DFT results

| crystal | space group | functional | states at the Fermi level [per eV per atom] |
|---|---|---|---|
| V2C | P-3m1 | r²SCAN | 0.35 |
| Zr4MoCu3 | P4/mmm | r²SCAN | 0.67 |
| YAg7Ga5 | Imm2, No. 44 | r²SCAN | 0.29 |
| Yb3TaO6 | C2/m | r²SCAN | 1.23 |
| PtCu3Zn4 | Pmma, No. 51 | r²SCAN | 0.28 |
| Ca3Au4P2 | C2/m, No. 12 | r²SCAN | 0.17 |
| TbCo9Si2 | I41/amd | r²SCAN | 0.72 |
| SrYPd2 | P4/mmm, No. 123 | r²SCAN | 0.55 |
| Ta4FeCu | P4/mcc, No. 124 | r²SCAN | 0.79 |
| PdPtSe4 | P2/m, No. 10 | r²SCAN+rVV10 | 0.31 |
| BaPt2Zn9 | I41/amd, No. 141 | r²SCAN | 0.47 |
| CaZn3Sb3 | P63/m, No. 176 | r²SCAN+rVV10 | 0.41 |
| Sc2Au2Zn15 | R-3m, No. 166 | r²SCAN | 0.34 |
| Hf5Mn4Al | P4/mmm, No. 123 | r²SCAN | 0.68 |
| ZrPt3Zn2 | P-3m1 | r²SCAN | 0.33 |
| BaMg3Au2 | P6/mmm | r²SCAN | 0.47 |
| Ni2Al9 | P21/c, No. 14 | r²SCAN | 0.34 |
| La2Sc3In4 | P21/c, No. 14 | r²SCAN | 0.59 |
| La2Pt4CuAs3 | P-4m2, No. 115 | r²SCAN | 0.43 |
| ordered Ba0.5Sr0.5F | R-3m, No. 166 | r²SCAN | 0.21 |
| YPt2ZnGa2 | P-3m1, No. 164 | r²SCAN | 0.38 |
| Sc6Bi2Sb3Te | C2/m, No. 12 | r²SCAN+rVV10 | 0.24 |
| AlCrO4 | Cmmm, No. 65 | r²SCAN+U | 0.19 |
| CuSnSbS4 | Imma, No. 74 | r²SCAN | 0.19 |